DFT results

Task: estimate the DFT-PBEsol result for AuCsO2 [Cmcm, #63].
Answer: enthalpy of formation -0.86 eV per atom

Task: estimate the DFT-HSE06 result for AgAuPtY [I-4m2, #119].
Answer: bulk modulus K 119 GPa